formula & space group & case & functional & substitution energy [eV] \\
\hline
Sc5AgS8 & I-4m2 & Se substituting for S (next to 4 Sc), 1 in 16 & r²SCAN+rVV10+SOC & 0.55 \\